Computed values

amorphous Ga<sub>2</sub>O<sub>3</sub> network, one H2 molecule, saddle point at a single cell's diffusion bottleneck, in an Ga4O4 ring, centered 1.98 Å from the closest atom of the guest-free glass, closest contact d(H–O) = 1.89 Å
functional: r²SCAN+rVV10
remark: a learned potential made the glass; for the intact gas, which may also react with the glass
overall charge on the molecule by Bader partitioning: -0.01 e
intramolecular bond length: 0.742 Å
maximum host-atom displacement: 0.24 Å
ΔE<sub>strain</sub> of the amorphous host: 0.29 eV

amorphous SiOCN with 11 at.% H (Si<sub>40</sub>O<sub>40</sub>N<sub>18</sub>C<sub>10</sub>H<sub>14</sub> model), one HCl molecule, at one cell's bottleneck, in a ring of 8 Si, 1 C, 2 N and 5 O atoms, centred 2.19 Å from the nearest atom of the undisturbed glass, closest contact H to H 2.09 Å, at the transition state
functional: r²SCAN+rVV10
remark: the glass is a bond-switching model; for the intact gas, which may also react with the glass
overall charge on the molecule by Bader partitioning: -0.01 e
intramolecular bond length: 1.281 Å
maximum host-atom displacement: 0.33 Å
ΔE<sub>strain</sub> of the amorphous host: 0.22 eV

normal-density amorphous SiO<sub>2</sub> generated by bond switching, one N2 molecule, static geometry at the minimum-energy site of one simulation cell, centre 3.13 Å from the closest atom of the guest-free glass, closest contact N···O = 3.05 Å
functional: r²SCAN+rVV10
remark: the glass is a bond-switching model
overall charge on the molecule by Bader partitioning: 0.00 e
intramolecular bond length: 1.113 Å
maximum host-atom displacement: 0.03 Å
ΔE<sub>strain</sub> of the amorphous host: 0.00 eV

Si<sub>22</sub>C<sub>22</sub>O<sub>33</sub>H<sub>66</sub> supercell representing low-k OSG (SiCOH) with one terminal methyl per Si, one N2 molecule, single-cell bottleneck, center-to-nearest-atom distance 1.95 Å in the pristine glass, closest approach 2.54 Å between N and H, evaluated at the transition state
functional: r²SCAN+rVV10
remark: the glass is a bond-switching model; the top is approximate, as no saddle converged
overall charge on the molecule by Bader partitioning: -0.01 e
intramolecular bond length: 1.112 Å
maximum host-atom displacement: 1.25 Å
ΔE<sub>strain</sub> of the amorphous host: 0.17 eV

amorphous AlN, one N2 molecule, at one cell's lowest site, centred 2.27 Å from the nearest atom of the undisturbed glass, closest contact N to Al 2.11 Å, at rest
functional: r²SCAN+rVV10
remark: a learned potential made the glass; for the intact gas, which may also react with the glass; the gas is partly an ion, which semilocal DFT favours
overall charge on the molecule by Bader partitioning: -0.52 e
intramolecular bond length: 1.132 Å
maximum host-atom displacement: 0.22 Å
ΔE<sub>strain</sub> of the amorphous host: 0.44 eV

amorphous TiO<sub>2</sub> network, one H2O molecule, single-cell bottleneck, center-to-nearest-atom distance 1.88 Å in the pristine glass, closest approach 1.32 Å between H and O, evaluated at the transition state
functional: r²SCAN+rVV10
remark: a learned potential made the glass; for the intact gas, which may also react with the glass; the gas reacts beyond the saddle; a lower path may be missing
overall charge on the molecule by Bader partitioning: 0.05 e
maximum intramolecular bond distance: 1.042 Å
maximum host-atom displacement: 0.39 Å
ΔE<sub>strain</sub> of the amorphous host: 1.56 eV

amorphous SiBCN with 8 at.% H (Si<sub>28</sub>B<sub>24</sub>N<sub>54</sub>C<sub>8</sub>H<sub>10</sub> model), one NH3 molecule, static geometry at the minimum-energy site of one simulation cell, centre 2.24 Å from the closest atom of the guest-free glass, closest contact N···Si = 2.05 Å
functional: r²SCAN+rVV10
remark: the glass is a bond-switching model; for the intact gas, which may also react with the glass
overall charge on the molecule by Bader partitioning: 0.04 e
maximum intramolecular bond distance: 1.028 Å
maximum host-atom displacement: 0.26 Å
ΔE<sub>strain</sub> of the amorphous host: 0.65 eV

amorphous carbon hydrogenated to 36 at.% H (model composition C<sub>96</sub>H<sub>54</sub>), one NH3 molecule, static geometry at the minimum-energy site of one simulation cell, centre 2.12 Å from the closest atom of the guest-free glass, closest contact H···C = 2.11 Å
functional: r²SCAN+rVV10
remark: the glass is a bond-switching model; for the intact gas, which may also react with the glass
overall charge on the molecule by Bader partitioning: -0.02 e
maximum intramolecular bond distance: 1.023 Å
maximum host-atom displacement: 0.22 Å
ΔE<sub>strain</sub> of the amorphous host: 0.08 eV

hydrogen-free a-SiOC containing 9 at.% carbon (Si<sub>42</sub>C<sub>10</sub>O<sub>64</sub> cell), one triplet O2 molecule, at one cell's bottleneck, in a ring of 10 Si, 1 C and 9 O atoms, centred 2.35 Å from the nearest atom of the undisturbed glass, closest contact O to O 2.49 Å, at the transition state
functional: r²SCAN+rVV10
remark: the glass is a bond-switching model; the search can miss sites where the gas takes an electron or reacts
overall charge on the molecule by Bader partitioning: -0.02 e
molecular spin population as a fraction of that of the isolated molecule: 0.99
intramolecular bond length: 1.226 Å
maximum host-atom displacement: 0.17 Å
ΔE<sub>strain</sub> of the amorphous host: 0.11 eV

phosphosilicate glass with one P to eight Si (modelled as Si32P4O74), one H2 molecule, at one cell's bottleneck, in a ring of 9 Si, 1 P and 10 O atoms, centred 2.29 Å from the nearest atom of the undisturbed glass, closest contact H to O 2.24 Å, at the transition state
functional: r²SCAN+rVV10
remark: the glass is a bond-switching model
overall charge on the molecule by Bader partitioning: 0.00 e
intramolecular bond length: 0.741 Å
maximum host-atom displacement: 0.25 Å
ΔE<sub>strain</sub> of the amorphous host: 0.09 eV

amorphous Si<sub>40</sub>C<sub>44</sub>H<sub>60</sub> (SiC:H, [H] = 42 at.%), one H2O molecule, transition state with a closest contact of 1.45 Å between two H atoms, at the bottleneck of one cell, centered 1.4 Å from the nearest atom of the glass before insertion
functional: r²SCAN+rVV10
remark: the glass is a bond-switching model
overall charge on the molecule by Bader partitioning: -0.04 e
maximum intramolecular bond distance: 0.976 Å
maximum host-atom displacement: 1.14 Å
ΔE<sub>strain</sub> of the amorphous host: 0.29 eV

hydrogenated amorphous silicon nitride (SiN:H) with 20% H (modelled as Si44N62H26), one CO molecule, at one cell's bottleneck, centred 1.66 Å from the nearest atom of the undisturbed glass, closest contact C to H 2.24 Å, at the transition state
functional: r²SCAN+rVV10
remark: the glass is a bond-switching model; bonds of the glass change; for the intact gas, which may also react with the glass; the gas reacts beyond the saddle
overall charge on the molecule by Bader partitioning: -0.20 e
intramolecular bond length: 1.157 Å
maximum host-atom displacement: 0.88 Å
ΔE<sub>strain</sub> of the amorphous host: 1.07 eV

amorphous porous organosilicate (SiCOH) with a 2:3 molar ratio of methyl groups to silicon (Si<sub>27</sub>C<sub>18</sub>O<sub>45</sub>H<sub>54</sub> structural model), one HCl molecule, static geometry at the minimum-energy site of one simulation cell, centre 3.08 Å from the closest atom of the guest-free glass, closest contact H···O = 1.89 Å
functional: r²SCAN+rVV10
remark: the glass is a bond-switching model
overall charge on the molecule by Bader partitioning: -0.02 e
intramolecular bond length: 1.301 Å
maximum host-atom displacement: 0.23 Å
ΔE<sub>strain</sub> of the amorphous host: 0.04 eV

amorphous Al<sub>2</sub>O<sub>3</sub> network, one N2 molecule, single-cell bottleneck, center-to-nearest-atom distance 0.73 Å in the pristine glass, closest approach 1.95 Å between N and O, evaluated at the transition state
functional: r²SCAN+rVV10
remark: a learned potential made the glass; bonds of the glass change; for the intact gas, which may also react with the glass; the gas is partly an ion, which semilocal DFT favours; one of the path's saddles is unconfirmed, so the barrier may be too low; a lower path may be missing
overall charge on the molecule by Bader partitioning: -0.39 e
intramolecular bond length: 1.142 Å
maximum host-atom displacement: 1.48 Å
ΔE<sub>strain</sub> of the amorphous host: 2.84 eV

amorphous Si<sub>44</sub>O<sub>66</sub> (SiOₓ, x = 1.5), one H2O molecule, saddle point at a single cell's diffusion bottleneck, in an Si7O6 ring, centered 1.92 Å from the closest atom of the guest-free glass, closest contact d(H–O) = 1.60 Å
functional: r²SCAN+rVV10
remark: the glass is a bond-switching model
overall charge on the molecule by Bader partitioning: -0.03 e
maximum intramolecular bond distance: 0.975 Å
maximum host-atom displacement: 0.62 Å
ΔE<sub>strain</sub> of the amorphous host: 0.70 eV

amorphous Al<sub>2</sub>SiO<sub>5</sub> network, one N2 molecule, TS geometry, bottleneck site of one supercell, within a ring formed by 3 Al, 3 Si and 6 O atoms, centred 1.59 Å from the closest atom of the undistorted network, shortest contact N···O = 2.37 Å
functional: r²SCAN+rVV10
remark: a learned potential made the glass; bonds of the glass change
overall charge on the molecule by Bader partitioning: -0.08 e
intramolecular bond length: 1.116 Å
maximum host-atom displacement: 0.80 Å
ΔE<sub>strain</sub> of the amorphous host: 0.85 eV
residual network strain energy once the penetrant is removed: 0.17 eV